At the r²SCAN+rVV10 level, the reaction O-H* + RuCp2 → O-Ru(C5H5)* + CpH (RuCp2 = bis(cyclopentadienyl)ruthenium) on OH-covered m-HfO2(-111) (terminal hydroxyls: 2.3 nm⁻², bridging hydroxyls: 2.3 nm⁻²) (1.31 nm² cell) (remark: not checked against measurements; the reference surface relaxed to a lower form) shows a reaction energy (from the separated reactants to the adsorbed products) of 0.55 eV, a reaction energy (from the separated reactants to the separated products) of 2.17 eV, a reaction energy (from the separated reactants to the separated products, with the surface annealed) of 0.76 eV and a desorption energy of the gaseous product of 1.62 eV.